1. CrPt$_{5}$ [P4/mmm]: PBEsol softest optical mode frequency at q = 0 (negative if unstable) 52.68 cm⁻¹
2. Na$_{2}$ZnSiTe$_{4}$ [I$\bar{4}$]: r2SCAN softest optical mode frequency at q = 0 (negative if unstable) 34.69 cm⁻¹, orientationally averaged electronic relative permittivity ε$_{r}$,∞ 5.859, zero-frequency electronic refractive index (directional average) 2.421, n$_{e}$ − n$_{o}$ 0.000
3. Ti2SiGeO8 [I-4m2], on the lattice of Sn2SiGeO8: PBEsol (remark: doubtful: two programs disagree under PBEsol) softest optical mode frequency at q = 0 (negative if unstable) -70.07 cm⁻¹
4. ordered Cd$_{0.6}$Hg$_{0.4}$Se [I$\bar{4}$m2], uniaxial strain ε = +2% along [100]: PBEsol softest optical mode frequency at q = 0 (negative if unstable) 21.50 cm⁻¹
5. Cd2HgSTe2 [Cm]: r2SCAN softest optical mode frequency at q = 0 (negative if unstable) 25.73 cm⁻¹, mean κ$_{lat}$ (T = 300 K) 1.323 W m-1 K-1, isotropic average of the lattice thermal conductivity tensor at room temperature in the absence of isotopic disorder 1.329 W m-1 K-1
6. ordered Mg$_{0.5}$Hg$_{0.5}$Se [P$\bar{4}$m2]: PBEsol softest optical mode frequency at q = 0 (negative if unstable) 35.80 cm⁻¹, mean κ$_{lat}$ (T = 300 K) 1.956 W m-1 K-1, basal-plane (⊥ c) lattice thermal conductivity at room temperature 2.149 W m-1 K-1, c-axis lattice thermal conductivity at room temperature 1.570 W m-1 K-1, isotropic average of the lattice thermal conductivity tensor at room temperature in the absence of isotopic disorder 1.976 W m-1 K-1
7. Sc2HfTe4 [Cmmm], +1% biaxial strain in the (001) plane: r2SCAN softest optical mode frequency at q = 0 (negative if unstable) 33.55 cm⁻¹
8. VAl$_{5}$ [P6$_{3}$22]: PET-OMAD-S (machine-learned potential) softest optical mode frequency at q = 0 (negative if unstable) 153.2 cm⁻¹
9. TaNiIr$_{2}$ [I$\bar{4}$m2]: MACE-MPA-0 (machine-learned potential) softest optical mode frequency at q = 0 (negative if unstable) 102.8 cm⁻¹
10. Li$_{4}$HF$_{3}$ [Pm$\bar{3}$m], shear strain of +1.5% between the [110] and [001] directions: r2SCAN+D4 softest optical mode frequency at q = 0 (negative if unstable) 246.7 cm⁻¹, orientationally averaged electronic relative permittivity ε$_{r}$,∞ 2.228, zero-frequency electronic refractive index (directional average) 1.493
11. tetragonal WCdBa2O6 [I4/m], at 4 GPa: SevenNet-l3i5 (machine-learned potential) softest optical mode frequency at q = 0 (negative if unstable) 28.33 cm⁻¹
12. ZrCu$_{2}$Ni$_{2}$Ga [Imm2]: PET-OMat-S (machine-learned potential) softest optical mode frequency at q = 0 (negative if unstable) 53.77 cm⁻¹
13. L21 MnCo$_{2}$Si, (110) biaxial strain, ε = +4.5%: PBEsol softest optical mode frequency at q = 0 (negative if unstable) 225.0 cm⁻¹
14. AlRhF$_{6}$ [R$\bar{3}$]: PET-MAD-S 1.6+D3(BJ) (machine-learned potential) softest optical mode frequency at q = 0 (negative if unstable) 178.8 cm⁻¹
15. alpha-calcium difluoride, uniaxial strain ε = -2% along [110]: PBEsol softest optical mode frequency at q = 0 (negative if unstable) 239.2 cm⁻¹, orientationally averaged electronic relative permittivity ε$_{r}$,∞ 2.329, zero-frequency electronic refractive index (directional average) 1.526; vs measured: unstrained CaF2 (Fm-3m): electronic permittivity = 2.05, refractive index = 1.4 (approximate)
16. Pb$_{2}$Ge$_{2}$PAs$_{3}$ [C2], in the Cd$_{2}$Ge$_{2}$PAs$_{3}$ lattice: r2SCAN softest optical mode frequency at q = 0 (negative if unstable) 32.86 cm⁻¹
17. ordered Ge$_{0.5}$Si$_{0.5}$C [P$\bar{6}$m2]: rev-vdW-DF2 softest optical mode frequency at q = 0 (negative if unstable) 44.71 cm⁻¹
18. NbCo$_{2}$B$_{2}$ [I4/mmm]: PBEsol softest optical mode frequency at q = 0 (negative if unstable) 182.2 cm⁻¹, basal-plane ρ$_{e}$-ph at room temperature 18.52 μΩ·cm, ρ$_{ph}$(300 K) along c 7.919 μΩ·cm, electron-phonon mass enhancement parameter λ 0.337, mean free path of electrons at room temperature 6.117 nm
19. Ag$_{2}$Fe$_{2}$SeTe$_{3}$ [C2]: PBEsol (remark: not the ground state) softest optical mode frequency at q = 0 (negative if unstable) 24.42 cm⁻¹
20. Mo$_{2}$IrZn [P4/mmm]: PBEsol softest optical mode frequency at q = 0 (negative if unstable) 93.36 cm⁻¹
21. YLuAgO$_{2}$ [I4mm]: HSE06 softest optical mode frequency at q = 0 (negative if unstable) 67.99 cm⁻¹
22. zinc metagermanate ilmenite, (11$\bar{2}$0) biaxial strain, ε = +3%: PBEsol (remark: doubtful: a label or description may not fit the structure that was computed) softest optical mode frequency at q = 0 (negative if unstable) 109.5 cm⁻¹, orientationally averaged electronic relative permittivity ε$_{r}$,∞ 4.435
23. CaFe2S4 [I4/m]: PBEsol softest optical mode frequency at q = 0 (negative if unstable) -89.77 cm⁻¹
24. KNa$_{2}$PO$_{3}$S [Cm]: PBEsol softest optical mode frequency at q = 0 (negative if unstable) 76.56 cm⁻¹, orientationally averaged electronic relative permittivity ε$_{r}$,∞ 2.810, zero-frequency electronic refractive index (directional average) 1.676